compound; space group; experimental value; functional; ΔH_f [eV per atom]
NaCs₂IF₆; P-1; -; r2SCAN meta-GGA; -2.35
Sr₃SeF₃; R-3; -; r2SCAN meta-GGA; -3.33
CoBaRbH₆; F-43m; -; r2SCAN meta-GGA; -0.45
YCuAl11; C2/m; -; r2SCAN meta-GGA; -0.12
TiNpCdO₆; P-31c; -; r2SCAN+U; -2.67
Au₂AgGeTe₄; I-42m; -; r2SCAN+rVV10; -0.01
C₃H₄Cl₂CuN₂S; P2₁/c; -; r2SCAN+rVV10; -0.19
Ti3Ni20B6; Fm-3m; -; r2SCAN meta-GGA; -0.43
AlMn₈Ta₃; P3m1; -; r2SCAN meta-GGA; -0.10
AlGa₈Mg₂; P4/mmm; -; r2SCAN meta-GGA; 0.00
Li4Bi2O5; P-1; -; r2SCAN meta-GGA; -1.69
C₁₀H₁₅Br₂Cl₃O; P2₁; -; r2SCAN+rVV10; -0.22
Bi₂PdNiSr; P2₁/m; -; r2SCAN meta-GGA; -0.49
LaMgPd; P-62m; -; r2SCAN meta-GGA; -0.66
MnN₂H₆Cl₂; C2/m; MnN2H6Cl2 (Cmmm): formation enthalpy = -0.6934 eV/atom (298 K); r2SCAN+U+rVV10; -0.80
InTa₄C₂As; P-6m2; -; r2SCAN meta-GGA; -0.55